Task: estimate the RPBE//rev-vdW-DF2 result for the reaction Al(CH2CHCH2)Cl* → AlCl* + CH2CHCH2* on Al/Rh-terminated RhAl(110) (remark: this method puts whole depositions too far uphill).
Answer: energy of reaction with all species adsorbed separately -0.32 eV

Task: estimate the r2SCAN+rVV10//rev-vdW-DF2 result for CH₃CH₂CH₃* → CH₃CH₂CH₂* + H* on Ir(211) (remark: not checked against measurements).
Answer: energy of reaction with all species adsorbed separately -0.94 eV

Task: estimate the r2SCAN+rVV10//rev-vdW-DF2 result for the dissociation step *CH₃NC(CH₃)NC → *CH₃CNCH₃ + *CN on the (111) facet of Cu (remark: not checked against measurements).
Answer: energy of reaction with all species adsorbed separately 0.16 eV

Task: estimate the optB88-vdW//r2SCAN+rVV10 result for the reaction RuO4 → RuO3* + O* at a full inhibitor layer of ethanethiol (bound by EtSH → C2H5S* + ½ H2; 5.0 per nm²) on bare TiN(100) slab (lateral cell area: 1.78 nm²) (remark: not checked against measurements; other bonds change too; the inhibitors move aside, over an unknown barrier).
Answer: ΔE_rxn (separated reactants → adsorbed products) -4.52 eV

Q: What does RPBE//r2SCAN+rVV10 give for the reaction GaCl3(g) → GaCl2* + Cl* (dissociative adsorption) at two neighbouring rebonded atoms at a step's foot (bare Si and bare Si) on otherwise H-terminated Si(001)-(2×1) with rebonded SB steps (4.73 nm² slab cell) (remark: not checked against measurements)?
A: The energy change on going from the separated reactants to the product is -2.36 eV.

Q: What does rev-vdW-DF2 give for the splitting of surface-bound C₂H₂ into 2 surface-bound CH fragments on rhodium(111) with a pre-existing boron coverage of 23.8 atoms per nm² (simulation cell of 1.01 nm² in the surface plane) (remark: not checked against measurements; the surface itself rearranges; the layer rearranges into a lower form than its reference; the layer has a lower arrangement that the search missed)?
A: The energy of reaction with all species adsorbed separately is -0.26 eV.

Task: estimate the rev-vdW-DF2 result for the dissociation step *SiHN(CH₃)₂ → *N(CH₃)₂ + *SiH on the (110) facet of W (remark: not checked against measurements).
Answer: energy of reaction with all species adsorbed separately -0.41 eV

Task: estimate the ωB97M-V//r2SCAN+rVV10 result for the ligand transfer O* + BF3 → O-BF2* + F*, which hands F to a top Mo atom (originally bonded to 6 O) on bare α-MoO3(010) (1.29 nm² cell) (remark: not checked against measurements; a structure isn't fully relaxed; the slab may be too thin).
Answer: energy change from the separated reactants to the product 0.66 eV

Q: What does RPBE//rev-vdW-DF2 give for the reaction SiHCl* → SiCl* + H* on Ru/Si-terminated CsCl-type RuSi(110) (remark: not checked against measurements)?
A: The energy of reaction with all species adsorbed separately is 0.02 eV.

Q: What does r2SCAN+rVV10 give for the reaction O-[C3H9Si]* + RuCpEt(CO)2 → O-Ru(C5H5)(CO)2* + [C3H9Si]Et (RuCpEt(CO)2 = dicarbonyl(cyclopentadienyl)(ethyl)ruthenium) at a full inhibitor layer of (dimethylamino)trimethylsilane (bound by SiMe3(NMe2) + H* → SiC3H9* + C2H7N; 0.7 per nm²) on methylated amorphous SiO₂ with 2.8 Si-CH₃/nm² and 1.4 OH/nm² (model of SiOCH) (lateral cell area: 1.45 nm²) (remark: not checked against measurements; a spectator ligand has slipped on or left its metal; one patch of a glass that a learned potential made; the slab may have a lower form)?
A: The ΔE_rxn (separated reactants → adsorbed products) is 1.75 eV and the overall reaction energy, separated reactants to separated products is 2.50 eV.

Task: estimate the rev-vdW-DF2 result for the reaction Ti(N(CH3)2)2Cl2* → Ti(CH3NCH2)(N(CH3)2)Cl2* + H* on Si-terminated C54-TiSi2(111) (remark: this method puts whole depositions too far uphill).
Answer: energy of reaction with all species adsorbed separately 0.46 eV

Q: What does r2SCAN+rVV10 give for the reaction Si-H* + SiH3Me → Si-SiH2Me* + H2 (SiH3Me = methylsilane) on (2×1)-reconstructed Si₀.₅Ge₀.₅(100) with each dimer atom capped by one H (lateral cell area: 1.22 nm²) (remark: not checked against measurements; one random arrangement of the alloy; other bonds change too)?
A: The ΔE_rxn (separated reactants → adsorbed products) is -0.24 eV, the overall reaction energy, separated reactants to separated products is -0.20 eV and the energy cost of desorbing the volatile by-product is 0.04 eV.

Task: estimate the RPBE//rev-vdW-DF2 result for *Al(CH₃O)I → *Al(CH₃O) + *I on Al₃Ta(110) (Al-terminated) (remark: this method puts whole depositions too far uphill).
Answer: energy of reaction with all species adsorbed separately 0.65 eV

Task: estimate the rev-vdW-DF2 result for the elementary step *HCl → *Cl + *H on the Co/Si-terminated (110) surface of CoSi₂ (remark: not checked against measurements).
Answer: energy of reaction with all species adsorbed separately -1.09 eV

Q: What does rev-vdW-DF2 give for the reaction Ta(N(CH3)2)(NH2)* → Ta(N(CH3)2)(NH)* + H* on N-terminated ε-TaN(10-11) (remark: this method puts whole depositions too far uphill)?
A: The energy of reaction with all species adsorbed separately is -0.97 eV.

Task: estimate the RPBE//rev-vdW-DF2 result for the reaction HCl* → Cl* + H* on Mo/Si-terminated tetragonal MoSi2(110) (remark: not checked against measurements).
Answer: energy of reaction with all species adsorbed separately -1.10 eV

Q: What does RPBE//rev-vdW-DF2 give for the reaction Ta(CH3O)* + H* → Ta* + CH3OH* on Si-terminated TaSi2(10-12) (remark: this method puts whole depositions too far uphill)?
A: The energy of reaction with all species adsorbed separately is 2.30 eV.

Q: What does optB88-vdW//rev-vdW-DF2 give for the surface reaction SiN(CH₃)₂* → N(CH₃)₂* + Si* on the Si-terminated Mo₅Si₃(110) surface (remark: not checked against measurements)?
A: The energy of reaction with all species adsorbed separately is 0.12 eV.

Task: estimate the optB88-vdW//rev-vdW-DF2 result for the surface reaction CH₃N(CH₂)CH₂CH(CH₃)O* → CH₃CH(O)CH₂N(CH₂)CH₂* + H* on the Ni-terminated δ-Ni₂Si(100) surface (axes b < a < c) (remark: not checked against measurements).
Answer: energy of reaction with all species adsorbed separately 0.20 eV

Q: What does optB88-vdW//rev-vdW-DF2 give for the reaction CHCHCHCHCH* + O* → CHCHCCHCH* + OH* on Ni(111) (remark: not checked against measurements)?
A: The energy of reaction with all species adsorbed separately is -0.01 eV.

Task: estimate the r2SCAN+rVV10//rev-vdW-DF2 result for SiBr₄* → SiBr₃* + Br* on Si-terminated HfSi(210) (b < c < a) (remark: not checked against measurements).
Answer: energy of reaction with all species adsorbed separately -2.43 eV

Q: What does optB88-vdW//rev-vdW-DF2 give for the surface reaction Mo(NH)Cl₂(ads) → MoCl₂(ads) + NH(ads) on Mo/N-terminated β-Mo₂N(001) (remark: this method puts whole depositions too far uphill)?
A: The energy of reaction with all species adsorbed separately is -0.19 eV.

Q: What does rev-vdW-DF2 give for *SiHN(CH₃)₂ decomposition to *N(CH₃)₂ + *SiH over the Si-terminated (021) facet of ZrSi₂ (lattice constants c < a < b) (remark: not checked against measurements)?
A: The energy of reaction with all species adsorbed separately is -0.82 eV.

Q: What does rev-vdW-DF2//r2SCAN+rVV10 give for the reaction [C6H6N]* + Ru(tmm)(CO)3 → [C6H6N]Ru(tmm)(CO)2* + CO (Ru(tmm)(CO)3 = tricarbonyl(trimethylenemethane)ruthenium) at a full inhibitor layer of aniline (bound by aniline + OH* → C6H6N* + H2O; 2.3 per nm²), less one molecule per cell, on m-ZrO₂(1̄11) hydroxylated with 4.5 bridging OH nm⁻² (lateral cell area: 1.33 nm²) (remark: not checked against measurements)?
A: The ΔE_rxn (separated reactants → adsorbed products) is 0.80 eV.

Q: What does rev-vdW-DF2//r2SCAN+rVV10 give for the reaction O-H* + MoOCl4 → O-MoOCl3* + HCl at a full inhibitor layer of ethanol (bound by EtOH + OH* → C2H5O* + H2O; 5.4 per nm²), less one molecule per cell, on amorphous Al2O3 with 7.2 OH per nm² (1.11 nm² cell) (remark: not checked against measurements; one patch of a glass that a learned potential made; the slab has a lower form)?
A: The ΔE_rxn (separated reactants → adsorbed products) is 0.49 eV and the overall reaction energy, separated reactants to separated products is -0.10 eV.

Task: estimate the optB88-vdW//rev-vdW-DF2 result for the reaction EtCpH* → (EtCp)* + H* on Ni/Si-terminated NiSi(111) (EtCpH: 1-ethylcyclopentadiene) (remark: not checked against measurements).
Answer: energy of reaction with all species adsorbed separately -0.51 eV

Q: What does RPBE//rev-vdW-DF2 give for the reaction Al(CH3CH(CH2)CH3)2* → Al(CH3CH(CH2)CH3)* + CH3CH(CH2)CH3* on Al-terminated Al3Ti(110) (remark: this method puts whole depositions too far uphill)?
A: The energy of reaction with all species adsorbed separately is -0.10 eV.

Task: estimate the ωB97M-V//r2SCAN+rVV10 result for the reaction C4H7O2* + H* → C3H8 + CO2* at a full inhibitor layer of butanoic acid (bound by nPrCOOH + OH* → C4H7O2* + H2O; 5.0 per nm²) on non-crystalline HfO₂ with 6.7 surface OH groups per square nanometer (lateral cell area: 1.19 nm²) (remark: r2SCAN+rVV10 missed its lab check on layers' densities and losses; a product that is written as adsorbed lies loose; one patch of a glass that a learned potential made; other bonds change too).
Answer: ΔE_rxn to the adsorbed products 1.50 eV, ΔE_r (gaseous product desorbed) 2.00 eV and energy cost of desorbing the volatile by-product 0.51 eV

Task: estimate the RPBE//rev-vdW-DF2 result for the breakup of surface-bound CCHC into adsorbed CHC and a C adatom on the (0001) face of ruthenium already carrying 3.9 oxygen atoms per square nanometer (simulation cell of 1.02 nm² in the surface plane) (remark: not checked against measurements).
Answer: energy of reaction with all species adsorbed separately 0.51 eV

Q: What does r2SCAN+rVV10//rev-vdW-DF2 give for the reaction CH₂NH(a) → CHNH(a) + H(a) on PtSi(011), Si termination, b < a < c axis convention (remark: not checked against measurements)?
A: The energy of reaction with all species adsorbed separately is 0.33 eV.

Task: estimate the r2SCAN+rVV10//rev-vdW-DF2 result for BHF₂* → BF₂* + H* on Mo(110) (remark: not checked against measurements).
Answer: energy of reaction with all species adsorbed separately 0.02 eV

Q: What does ωB97M-V//r2SCAN+rVV10 give for the reaction N-H* + Mo(MeCp)(CO)2(NO) → N-Mo(CO)2(NO)* + MeCpH (Mo(MeCp)(CO)2(NO) = dicarbonyl(methylcyclopentadienyl)(nitrosyl)molybdenum) at a full inhibitor layer of acetylacetone (enol) (bound by Hacac + NH2* → C5H7O2* + NH3; 3.4 per nm²), less one molecule per cell, on a-Si₃N₄ slab terminated by NH₂ (4.3 nm⁻²) and NH (4.3 nm⁻²) (lateral cell area: 1.16 nm²) (remark: not checked against measurements; its edge-sharing tetrahedra may be unusually reactive; one patch of a glass that a learned potential made; the separated products may be too high; the slab has a lower form)?
A: The overall reaction energy, separated reactants to separated products is 1.96 eV.